Calculated properties

When amorphous Al75Hf25 oxynitride with 12% N is calculated with r²SCAN+rVV10 (remark: a learned potential made the glass), the average BEC of Al is 2.84 e, the average BEC of Hf is 4.54 e, the average BEC of N is -2.50 e and the average BEC of O is -2.09 e.
When amorphous Hf74La26 oxynitride with 41% N is calculated with r²SCAN+rVV10 (remark: a learned potential made the glass), the average BEC of Hf is 4.67 e, the average BEC of La is 4.34 e, the average BEC of N is -3.27 e and the average BEC of O is -2.73 e.
When amorphous Zr73La21Ti6 oxide is calculated with r²SCAN+rVV10 (remark: a learned potential made the glass), the average BEC of La is 4.31 e, the average BEC of O is -2.58 e, the average BEC of Ti is 4.60 e and the average BEC of Zr is 5.09 e.
When a-In<sub>0.67</sub>Ga<sub>0.14</sub>Zn<sub>0.11</sub>Al<sub>0.08</sub>O<sub>1.445</sub> is calculated with r²SCAN+rVV10 (remark: a learned potential made the glass), the average BEC of Al is 2.79 e, the average BEC of Ga is 2.94 e, the average BEC of In is 3.23 e, the average BEC of O is -2.11 e and the average BEC of Zn is 2.18 e.
We ran r²SCAN+rVV10 on a-SiZrO<sub>x</sub>N<sub>y</sub> (Si:Zr = 94:6, O:N = 72:28) (remark: a learned potential made the glass) and found that its average BEC of N is -2.10 e, its average BEC of O is -1.78 e, its average BEC of Si is 3.22 e and its average BEC of Zr is 4.27 e.
We ran r²SCAN+rVV10 on a-La<sub>0.57</sub>Zr<sub>0.43</sub>O<sub>1.715</sub> (remark: a learned potential made the glass) and found that its average BEC of La is 4.17 e, its average BEC of O is -2.61 e and its average BEC of Zr is 4.88 e.
When amorphous Ta65Hf35 oxide is calculated with r²SCAN+rVV10 (remark: a learned potential made the glass), the average BEC of Hf is 5.18 e, the average BEC of O is -2.44 e and the average BEC of Ta is 5.94 e.
We ran r²SCAN+rVV10 on a-Al<sub>0.6</sub>Hf<sub>0.4</sub>O<sub>1.7</sub> (remark: a learned potential made the glass) and found that its average BEC of Al is 2.91 e, its average BEC of Hf is 4.73 e and its average BEC of O is -2.14 e.
When a-Ge<sub>0.14</sub>Sb<sub>0.36</sub>Te<sub>0.5</sub> is calculated with r²SCAN+rVV10 (remark: a learned potential made the glass), the average BEC of Ge is 2.04 e, the average BEC of Sb is 2.50 e and the average BEC of Te is -2.33 e.
When a-SiSrO<sub>x</sub>N<sub>y</sub> (Si:Sr = 62:38, O:N = 63:37) is calculated with r²SCAN+rVV10 (remark: a learned potential made the glass), the average BEC of N is -2.24 e, the average BEC of O is -1.94 e, the average BEC of Si is 3.02 e and the average BEC of Sr is 2.47 e.
When amorphous Si88Al12 oxide is calculated with r²SCAN+rVV10 (remark: a learned potential made the glass; the cells have voids), the average BEC of Al is 2.58 e, the average BEC of O is -1.61 e and the average BEC of Si is 3.20 e.
When a-Zr<sub>0.61</sub>Sr<sub>0.39</sub>O<sub>1.61</sub> is calculated with r²SCAN+rVV10 (remark: a learned potential made the glass), the average BEC of O is -2.42 e, the average BEC of Sr is 2.56 e and the average BEC of Zr is 4.75 e.
We ran r²SCAN+rVV10 on a-Zn<sub>0.74</sub>Mg<sub>0.26</sub>O (remark: a learned potential made the glass) and found that its average BEC of Mg is 1.97 e, its average BEC of O is -2.00 e and its average BEC of Zn is 2.01 e.
We ran r²SCAN+rVV10 on amorphous Hf74Si26 oxynitride with 11% N (remark: a learned potential made the glass) and found that its average BEC of Hf is 4.83 e, its average BEC of N is -2.73 e, its average BEC of O is -2.30 e and its average BEC of Si is 3.44 e.
When a-Sn<sub>0.43</sub>Ga<sub>0.36</sub>In<sub>0.21</sub>O<sub>1.72</sub> is calculated with r²SCAN+rVV10 (remark: a learned potential made the glass), the average BEC of Ga is 3.03 e, the average BEC of In is 3.32 e, the average BEC of O is -2.06 e and the average BEC of Sn is 4.03 e.
We ran r²SCAN+rVV10 on a-P<sub>0.1</sub>Te<sub>0.64</sub>Se<sub>0.26</sub> (remark: a learned potential made the glass) and found that its average BEC of P is 1.28 e, its average BEC of Se is -1.37 e and its average BEC of Te is 0.37 e.